* reaction RuCp(CO)* → Ru(CO)* + (Cp)* on Ru(10-15): harmonic transition-state theory on r2SCAN+rVV10//rev-vdW-DF2 (remark: the same calculation in rev-vdW-DF2 missed its lab check on barriers) log10 k_fwd (s⁻¹) at 200 °C 4.9, log10 k_fwd (s⁻¹) at 300 °C 6.4, log10 k_fwd (s⁻¹) at 400 °C 7.5, log10 of the reverse rate constant in s⁻¹ at 300 °C, per site at unit coverages 7.6
* NO* → N* + O* on Si-terminated NiSi2(111): harmonic transition-state theory on rev-vdW-DF2 (remark: this method missed its lab check on barriers; the surface itself rearranges) log10 k_fwd (s⁻¹) at 200 °C 10.1, log10 k_fwd (s⁻¹) at 300 °C 10.7, log10 k_fwd (s⁻¹) at 400 °C 11.1
* elementary step CH2CHCCH* + O* → CHCHCCH* + OH* on Rh(211): harmonic transition-state theory on optB88-vdW//rev-vdW-DF2 (remark: the same calculation in rev-vdW-DF2 missed its lab check on barriers) log10 of the forward reaction rate per site in s⁻¹ at unit coverages and 200 °C -0.1, log10 of the forward reaction rate per site in s⁻¹ at unit coverages and 300 °C 2.2, log10 of the forward reaction rate per site in s⁻¹ at unit coverages and 400 °C 3.8, log10 of the reverse rate constant in s⁻¹ at 300 °C, per site at unit coverages 0.8
* the reaction AlCpCl2* → AlCpCl* + Cl* on Al/Sc-terminated Al3Sc(111): harmonic transition-state theory on optB88-vdW//rev-vdW-DF2 (remark: the same calculation in rev-vdW-DF2 missed its lab check on barriers) log10 k_fwd (s⁻¹) at 200 °C 11.3, log10 k_fwd (s⁻¹) at 300 °C 11.5, log10 k_fwd (s⁻¹) at 400 °C 11.7, log10 of the reverse rate constant in s⁻¹ at 300 °C, per site at unit coverages 10.6, log10 of the reaction probability per incident gas molecule at 300 °C 0.0
* the reaction HCHO* → HCO* + H* on Ir(111): harmonic transition-state theory on RPBE//rev-vdW-DF2 (remark: the saddle is mainly another motion than the bond's breaking) log10 k_fwd (s⁻¹) at 200 °C 12.0, log10 k_fwd (s⁻¹) at 300 °C 12.2, log10 k_fwd (s⁻¹) at 400 °C 12.3, log10 of the reverse rate constant in s⁻¹ at 300 °C, per site at unit coverages 4.6, log10 of the reaction probability per incident gas molecule at 300 °C -3.7
* elementary step NH3* + F* → NH2* + HF* on W(110): harmonic transition-state theory on r2SCAN+rVV10//rev-vdW-DF2 (remark: the same calculation in rev-vdW-DF2 missed its lab check on barriers; a lower minimum lies just before the saddle) log10 of the forward reaction rate per site in s⁻¹ at unit coverages and 200 °C 1.6, log10 of the forward reaction rate per site in s⁻¹ at unit coverages and 300 °C 3.4, log10 of the forward reaction rate per site in s⁻¹ at unit coverages and 400 °C 4.6
* the reaction Ti(CH3)Cp2* → TiCp2* + CH3* on Al-terminated Al3Ti(110): harmonic transition-state theory on optB88-vdW//rev-vdW-DF2 (remark: the same calculation in rev-vdW-DF2 missed its lab check on barriers; only an estimate, as no saddle converged) log10 k_fwd (s⁻¹) at 200 °C 11.0, log10 k_fwd (s⁻¹) at 300 °C 11.3, log10 k_fwd (s⁻¹) at 400 °C 11.6
* the reaction CH3CH2C* → CH3CHC* + H* on Si-terminated tetragonal MoSi2(112): harmonic transition-state theory on optB88-vdW//rev-vdW-DF2 (remark: the same calculation in rev-vdW-DF2 missed its lab check on barriers) log10 k_fwd (s⁻¹) at 200 °C 2.2, log10 k_fwd (s⁻¹) at 300 °C 4.1, log10 k_fwd (s⁻¹) at 400 °C 5.4
* bond-breaking step that turns adsorbed CH3CH2CH2C into adsorbed CH3CH2CHC plus hydrogen adatom on Al/Ni-terminated NiAl(110): harmonic transition-state theory on optB88-vdW//rev-vdW-DF2 (remark: the same calculation in rev-vdW-DF2 missed its lab check on barriers) log10 k_fwd (s⁻¹) at 200 °C 5.7, log10 k_fwd (s⁻¹) at 300 °C 7.0, log10 k_fwd (s⁻¹) at 400 °C 8.0, log10 of the reverse rate constant in s⁻¹ at 300 °C, per site at unit coverages 7.6
* formation of Mo(NH2)Br* and H* from Mo(NH3)Br* on the Mo/N-terminated β-Mo2N(001) slab: harmonic transition-state theory on r2SCAN+rVV10//rev-vdW-DF2 (remark: the same calculation in rev-vdW-DF2 missed its lab check on barriers) log10 k_fwd (s⁻¹) at 200 °C 4.4, log10 k_fwd (s⁻¹) at 300 °C 5.7, log10 k_fwd (s⁻¹) at 400 °C 6.5
* reaction MoCp(CO)2(NO)* → MoCp(CO)2* + NO* on Mo(111): harmonic transition-state theory on optB88-vdW//rev-vdW-DF2 (remark: the same calculation in rev-vdW-DF2 missed its lab check on barriers; it probably has a faster way to split) log10 k_fwd (s⁻¹) at 200 °C 12.3, log10 k_fwd (s⁻¹) at 300 °C 12.4, log10 k_fwd (s⁻¹) at 400 °C 12.4, log10 of the reverse rate constant in s⁻¹ at 300 °C, per site at unit coverages 12.1, log10 of the reaction probability per incident gas molecule at 300 °C 0.0
* reaction Ti(HN(CH3)2)(N(CH3)2)(NH)* → Ti(N(CH3)2)(NH)* + HN(CH3)2* on N/Ti-terminated TiN(100): harmonic transition-state theory on rev-vdW-DF2 (remark: this method missed its lab check on barriers) log10 k_fwd (s⁻¹) at 200 °C 4.9, log10 k_fwd (s⁻¹) at 300 °C 6.2, log10 k_fwd (s⁻¹) at 400 °C 7.1, log10 of the reverse rate constant in s⁻¹ at 300 °C, per site at unit coverages 7.9
* SiH3SiHSiH3* → SiH3SiH* + SiH3* on the Si-terminated ZrSi2(021) surface (c < a < b): harmonic transition-state theory on optB88-vdW//rev-vdW-DF2 (remark: the same calculation in rev-vdW-DF2 missed its lab check on barriers; an earlier saddle may be higher) log10 k_fwd (s⁻¹) at 200 °C 7.2, log10 k_fwd (s⁻¹) at 300 °C 8.2, log10 k_fwd (s⁻¹) at 400 °C 8.9
* elementary step H2O* + I* → HI* + OH* on Co(0001): harmonic transition-state theory on rev-vdW-DF2 (remark: this method missed its lab check on barriers) log10 of the forward reaction rate per site in s⁻¹ at unit coverages and 200 °C -3.3, log10 of the forward reaction rate per site in s⁻¹ at unit coverages and 300 °C -0.6, log10 of the forward reaction rate per site in s⁻¹ at unit coverages and 400 °C 1.3, log10 of the reverse rate constant in s⁻¹ at 300 °C, per site at unit coverages 11.4
* Al(CH3CH(CH3)O)Cl* dissociation to AlCl* + CH3CH(CH3)O* on γ-TiAl(110) (Al-terminated): harmonic transition-state theory on RPBE//rev-vdW-DF2 log10 k_fwd (s⁻¹) at 200 °C 4.4, log10 k_fwd (s⁻¹) at 300 °C 5.8, log10 k_fwd (s⁻¹) at 400 °C 6.8, log10 of the reverse rate constant in s⁻¹ at 300 °C, per site at unit coverages 8.5
* SiClI2(ads) → SiI2(ads) + Cl(ads) on Si-terminated NbSi2(10-12): harmonic transition-state theory on r2SCAN+rVV10//rev-vdW-DF2 (remark: the same calculation in rev-vdW-DF2 missed its lab check on barriers) log10 k_fwd (s⁻¹) at 200 °C 8.7, log10 k_fwd (s⁻¹) at 300 °C 9.4, log10 k_fwd (s⁻¹) at 400 °C 9.9